Calculated properties

Crystal  Space group  Case  Functional  Remark  Result
CoSi2  Fm-3m  fluorite-type structure, under a constant hydrostatic pressure of 4 GPa, in shear on (001) along [110], other stresses relaxed, stress and strain counted from the hydrostatic state  r2SCAN  -  minimum acoustic wave modulus ρv_min² (10.5% shear strain) 15.0 GPa
the reaction CH3CO* → CH3C* + O* on W(110)  -  -  rev-vdW-DF2  this method missed its lab check  forward activation barrier from the adsorbed reactant 0.16 eV
a-SiO$_{2}$ (4.1 OH/nm²)  -  reaction [C5H13O2Si]* + Ru(chd)(CO)3 → [C5H13O2Si]Ru(chd)(CO)2* + CO (Ru(chd)(CO)3 = tricarbonyl(1,3-cyclohexadiene)ruthenium) at a full inhibitor layer of trimethoxy(propyl)silane (bound by Si(nPr)(OMe)3 + H* → SiC5H13O2* + CH4O; 2.8 per nm²), 1.45 nm² of surface per supercell  HSE06-D3(BJ)//r2SCAN+rVV10  not checked against measurements; one patch of a glass that a learned potential made; the slab has a lower form  ΔE$_{r}$ for forming the adsorbed products from the non-interacting reactants 1.11 eV; E(separated products) − E(separated reactants) 1.23 eV
a-InGaZnO$_{4}$ model prepared by cooling at 270 K/ps  -  In atom (bonded to 5 O; 3.39 Å from the defect) at an O vacancy holding one H (charge +1; as H on metal; the missing O was bonded to 1 In, 1 Ga and 2 Zn; nearest metals Zn at 1.6 Å, In at 2.2 Å, Zn at 2.6 Å, Ga at 3.1 Å and In at 3.4 Å)  r2SCAN  such values missed their lab check, which had only other elements; a learned potential made the glass; includes a lasting rearrangement of the glass; the sign means little, as η is near 1  ¹¹⁵In quadrupolar coupling constant C_Q -118 MHz; quadrupolar asymmetry 0.91
the reaction NH3* + Cl* → NH2* + HCl* on Al-terminated γ-TiAl(110)  -  -  optB88-vdW//rev-vdW-DF2  not checked against measurements  ΔE$_{rxn}$ (species adsorbed separately) 0.94 eV
protolytic ligand substitution of AlCl3(g) with (CH3)3CNH2(g) that produces Al((CH3)3CNH)Cl2(g) and releases HCl(g)  -  -  collision-limit rate theory on CCSD(T)//ωB97X-D3(BJ)  the same calculation in ωB97M-V missed its lab check on rates; no saddle was found, and the real rate may be far lower; the pair may be trapped as a complex  log10 of the upper-bound bimolecular rate constant in cm³/(molecule·s) at 100 °C (high-pressure limit) -17.8; log10 of the upper-bound bimolecular rate constant in cm³/(molecule·s) at 200 °C (high-pressure limit) -16.3; log10 of the upper-bound bimolecular rate constant in cm³/(molecule·s) at 300 °C (high-pressure limit) -15.3; log10 of the upper-bound bimolecular rate constant in cm³/(molecule·s) at 400 °C (high-pressure limit) -14.6
the gas-phase reaction Zr(NH2)2(NMe2)2 → Zr(NH2)(NMe2)2 + NH2  -  -  PBE0-D3(BJ)  -  Zr-N bond distance to the departing ligand in the reactant complex 2.062 Å; overall Wiberg-Mayer bond order between the leaving ligand and the rest of the complex 0.97; relaxed force constant of the breaking bond 271 N/m; QTAIM charge of the leaving ligand in the reactant -0.64 e; D$_{e}$ (frozen fragment geometries) 439 kJ/mol
slab model of the tetragonal Hf$_{0.5}$Zr$_{0.5}$O$_{2}$ (100) surface (P42/nmc, free-standing, 4 cation layers)  -  hkl relative to a 3.6 Å × 3.6 Å × 5.2 Å cell, alternating Hf and Zr cation planes, unpassivated  r2SCAN+rVV10  not checked against measurements; the film left that phase as it relaxed, and what it became depends on the search  ⟨M–O⟩ bond length of 3-coordinated surface O atoms 2.14 Å; mean Bader charge of 3-coordinate oxygen at the surface -1.31 e
N at the Σ5 (310)[001] symmetric tilt grain boundary in fcc Cu  -  interstitial site, solute coverage 1.24 atoms/nm²  r2SCAN + Landauer transport  this method missed its lab check on pure metals' clean boundaries; may not be converged  RA_doped − RA_clean 0.195 fΩ m²; area-specific resistance 0.348 fΩ m²; average electron reflection coefficient 28.5 %; Landauer–Büttiker conductance per unit area 0.8192 ×10¹⁵ S/m²
cubic AsIn  F$\bar{4}$3m  Ca substitutional on In (Ca$_{In}$)  r2SCAN+rVV10  -  unpaired-spin count for q = 0 1; unpaired-spin count for q = -1 0.0; μ_Ca in the PAW sphere at defect charge state q = 0 0.03 μ_B
gaseous MoO  -  name: molybdenum monoxide  CCSD(T)//ωB97X-D3(BJ)  not checked against measurements  ionization energy without geometry relaxation 7.46 eV; electron affinity at the fixed neutral geometry 1.21 eV
zinc- and zirconium-codoped wurtzite AlN, with 25% and 25% of cation sites occupied, respectively  -  fully relaxed, single Al$_{24}$Zn$_{12}$Zr$_{12}$N$_{48}$ SQS, single domain  r2SCAN  not checked against measurements  e33 2.66 C/m2; e31 -0.55 C/m2; e15 -0.28 C/m2; effective thin-film piezoelectric coefficient e$_{31}$,f -2.13 C/m2
gaseous AlMe(NMe3)  -  name: methyl(trimethylamine)aluminium  ωB97M-V//ωB97X-D3(BJ)  -  energy of the optimised cation relative to the vertically ionised molecule -0.37 eV
the gas-phase dissociation ZnH(CF3)⁺ → Zn(CF3) + H⁺  -  -  ωB97M-V//ωB97X-D3(BJ)  not checked against measurements  dissociation energy at 0 K 6.65 eV
tetragonal PbTiO$_{3}$ with a 180° domain wall parallel to (110)  -  under -2% biaxial strain in the plane normal to the polar axis  PBEsol  the same calculation in r2SCAN+rVV10 missed its lab check  wall width 2ξ of a tanh profile 2.3 Å
amorphous In-Ga-Zn oxide (In:Ga:Zn = 3:1:2)  -  O atom (bonded to 2 In and 2 Zn at 1.94 to 2.22 Å), defect-free, quenched sample 5  LAK on r2SCAN geometries  such values missed their lab check; a learned potential made the glass  C_Q(¹⁷O) 3.17 MHz